First-principles data

crystal; system; functional; remark; result
gas-phase dissociative ionization e⁻ + CoH(cod) → CoH⁺ + cod + 2 e⁻; cod: 1,5-cyclooctadiene; r2SCAN-D4//ωB97X-D3(BJ); "not checked against measurements; a ground state's spin is unsure"; 0 K thermochemical threshold energy 10.26 eV
heavily doped AlSb (F-43m) with 1.56% substitution of Al by Cd ([Cd] = 2.7×10²⁰ cm⁻³); ordered neutral dopants, r2SCAN+rVV10 lattice parameters of the pristine host, spin-orbit coupling neglected; DFT (r2SCAN); the same calculation in HSE06 missed its lab check; "optical effective mass of holes m*_opt 0.432 mₑ; intraband plasma frequency 0.925 eV"
clean c-TaN(100) with a distorted structure; "surface Ta atom (bonded to 5 N, and to Cl of the adsorbate; 0.6 Å below the adsorbate-free surface's top heavy atom) beside reacted SiCl2 (split into ClSi (on N and Ta) and Cl (on Ta)), areal coverage of 0.65 per square nanometer"; RPBE ΔSCF on r2SCAN+rVV10 geometries; "its lab check passed, but had no case like this; the thin slab distorts; the surface is metastable, as it has a lower form; includes a rearrangement of the slab; the slab is probably too thin, so it may be 0.4 eV off; other products may be lower"; Ta 4f7/2 BE shift from the substrate signal 0.23 eV
Ni(Me-amd)2 adsorbed on Al/Ni-terminated NiAl(110) precovered with 2.4 Me-amd per nm²; 1.64 nm² cell, Me-amd: N,N'-dimethylacetamidinate; optB88-vdW//rev-vdW-DF2; "the same calculation in rev-vdW-DF2 missed its lab check on clean surfaces; an adsorbed state may be short-lived; it binds differently on the clean surface"; ΔE_ads relative to the clean surface (positive = weaker adsorption) 1.64 eV
N/Cu(111) at a coverage of 9.1 atoms/nm²; recoil ejection of N from the surface, PKA: outermost N with 3 N–Cu bonds to the surface, direction: outward normal, cell: 0.66 nm², temperature: 0 K; r2SCAN molecular dynamics; not checked against measurements; "estimated outward kinetic energy of the ejected N atom after a recoil of 5.748 eV 0.13 eV; estimated outward kinetic energy of the ejected N atom after a recoil of 7.903 eV 2.37 eV"
reaction dmap* → CH3N(CH2)CH2CH(CH3)O* + H* on Al/Cu-terminated θ-CuAl2(101); dmap: 1-dimethylamino-2-propoxide; RPBE//rev-vdW-DF2; "not checked against measurements; the surface itself rearranges"; reaction energy at infinite separation of the adsorbed species 0.57 eV
β-ZrF4(100) with one added ZrF4 unit; reaction Zr(tfac)3* + F* → ZrF(tfac)3(g) (tfac = trifluoroacetylacetonate) at the added Zr atom (originally bonded to 6 F), 1.54 nm² cell; HSE06-D3(BJ)//r2SCAN+rVV10; "not checked against measurements; crowded by its periodic images"; E_des of the etch product 2.55 eV
amorphous InGaZnO4 with 6.9 OH per nm²; "surface O atom (bonded to Ga and In, and to Sn of the adsorbate; 0.3 Å below the adsorbate-free surface's top heavy atom) beside the adsorbed product of the step O-SnBr3* + H2O → O-SnBr2(OH)* + HBr (earlier: SnBr4 binds at O-H and loses Br as HBr), coverage 0.86 per nm²"; PBEsol ΔSCF on r2SCAN+rVV10 geometries; "its lab check passed, but had no case like this; one small patch, and a learned potential made the glass; the surface is metastable, as it has a lower form; the product may have lower forms"; "O 1s binding energy (referenced to the vacuum level of the adsorbate-free surface, calibrated to one measured line) 535.33 eV; O 1s BE shift from the substrate signal 0.69 eV"